Calculated properties

With HSE12+SOC, we obtain for the (10-10) surface of PbSe [P63/mmc] (14.6 Å film) (remark: doubtful: it includes the strain energy of another functional's geometry) a surface energy of 0.21 J/m².
With EAM (force field), we obtain for hexagonal Ag3Al(11-20) surface [P-6m2] (5.8 Å thick film) a surface energy of 1.09 J/m².
With GGA-PBEsol, we obtain for tetragonal vanadium monoxide(100) surface [P4/nmm] (9.8 Å thick film) a surface energy of 0.94 J/m².
Calculations on tetragonal Au4NiZn3(110) surface [P4/mmm] (11.1 Å thick film) with SOGGA (remark: doubtful: it includes the strain energy of another functional's geometry) yield a surface energy of 1.22 J/m².
With GGA-PBEsol, we obtain for orthorhombic Cu2In(001) surface [Cmcm] (4.3 Å thick film) a surface energy of 1.06 J/m².
With r²SCAN+D4, we obtain for orthorhombic Cu2S3Si(100) surface [Imm2] (10.9 Å thick film) a surface energy of 0.46 J/m².
Calculations on the (100) surface of ZnGeO3 [Pnma] (7.6 Å film) with r²SCAN+SOC (remark: doubtful: it includes the strain energy of another functional's geometry) yield a surface energy of 1.22 J/m².
Calculations on monoclinic Bi2In3Sr2(100) surface [C2/m] (11.2 Å thick film) with r²SCAN yield a surface energy of 0.38 J/m².
With GGA-PBEsol, we obtain for orthorhombic Au2Se4SiSr(010) surface [I222] (19.3 Å thick film) a surface energy of 0.34 J/m².
Calculations on cubic zirconium dodecaboride(001) surface [Fm-3m] (3.7 Å thick film) with LDA (remark: doubtful: it includes the strain energy of another functional's geometry) yield a surface energy of 4.02 J/m².
Calculations on tetragonal ordered In0.2Al0.8N(100) surface [I-4] (10.6 Å thick film) with r²SCAN+SOC yield a surface energy of 3.61 J/m².
With PBEsol+D3, we obtain for the (100) surface of CuInS2 [Pnma] (12.8 Å film) (remark: doubtful: it includes the strain energy of another functional's geometry) a surface energy of 0.75 J/m².
With GGA-PBEsol, we obtain for orthorhombic BrO4Tl(001) surface [Pnma] (7.6 Å thick film) a surface energy of 0.08 J/m².
Calculations on orthorhombic silver sulphide(100) surface [P212121] (8.8 Å thick film) with HISS (remark: doubtful: it includes the strain energy of another functional's geometry) yield a surface energy of 0.03 J/m².
With MACE-MPA-0 (machine-learned potential), we obtain for monoclinic Fe5Ga(100) surface [C2/m] (10.3 Å thick film) a surface energy of 2.47 J/m².
With GGA-PBEsol, we obtain for tetragonal InSn3(100) surface [I4/mmm] (4.7 Å thick film) a surface energy of 0.40 J/m².
Calculations on the (110) surface of CaAg2In [Fm-3m] (9.8 Å film) with r²SCAN+D3(BJ)-ATM yield a surface energy of 0.87 J/m².
Calculations on monoclinic BaCd2Cs2Te4(010) surface [C2/m] (7.1 Å thick film) with r²SCAN yield a surface energy of 0.41 J/m².
Calculations on tetragonal La5RuTe4(001) surface [I4/m] (6.4 Å thick film) with PET-OMAD-S (machine-learned potential) yield a surface energy of 0.39 J/m².
With r²SCAN+SOC, we obtain for tetragonal IrPt8(110) surface [I4/mmm] (11.7 Å thick film) a surface energy of 1.99 J/m².
Calculations on trigonal Rh2RuZr3(10-10) surface [P-3m1] (8.0 Å thick film) with r²SCAN yield a surface energy of 1.79 J/m².
Calculations on cubic InPdPtY(110) surface [F-43m] (7.1 Å thick film) with GGA-PBEsol yield a surface energy of 1.17 J/m².
With PET-OMat-S (machine-learned potential), we obtain for tetragonal Pt4Rh4V(110) surface [I4/mmm] (17.3 Å thick film) a surface energy of 2.02 J/m².
With PET-OMat-S (machine-learned potential), we obtain for tetragonal Au3TiZn2(110) surface [P4/mmm] (6.5 Å thick film) a surface energy of 0.96 J/m².
With r²SCAN, we obtain for the (11-20) surface of BaReF6 [R-3m] (7.5 Å film) a surface energy of 0.26 J/m².
Calculations on the (111) surface of SrTl3 [Pm-3m] (14.1 Å film) with r²SCAN yield a surface energy of 0.42 J/m².
Calculations on rhombohedral I2KTl(11-20) surface [R-3m] (7.4 Å thick film) with MACE-MPA-0 (machine-learned potential) yield a surface energy of 0.17 J/m².
With optPBE-vdW, we obtain for hexagonal Ge2Ni6Si(10-10) surface [P-62m] (16.7 Å thick film) (remark: doubtful: it includes the strain energy of another functional's geometry) a surface energy of 1.66 J/m².
Calculations on orthorhombic Ir6NbTi5(001) surface [Immm] (12.2 Å thick film) with MACE-MPA-0 (machine-learned potential) yield a surface energy of 2.44 J/m².
With PET-OMat-S (machine-learned potential), we obtain for tetragonal GeNi3Rh4(100) surface [I4/mmm] (7.6 Å thick film) a surface energy of 1.93 J/m².
Calculations on the (11-20) surface of Ir3Pt [R-3m] (5.5 Å film) with HSE03 (remark: doubtful: it includes the strain energy of another functional's geometry) yield a surface energy of 2.96 J/m².
Calculations on trigonal Ba2MgSn6(10-10) surface [P-3m1] (12.0 Å thick film) with HISS (remark: doubtful: it includes the strain energy of another functional's geometry) yield a surface energy of 0.40 J/m².